Calculated properties

crystal; symmetry; system; functional; remark; result
SiBiSe3; P-31m; -; DFT-LDA; without LO-TO splitting; ω_max(Γ) 542 1/cm
magnesium cadmium selenide Mg3CdSe4; R-3m; constrained to the Mg3ZnSe4 lattice; GGA-PBEsol; -; "⟨dNN⟩ 2.693 Å; average nearest-neighbor distance at the 6-coordinate Cd site 2.758 Å"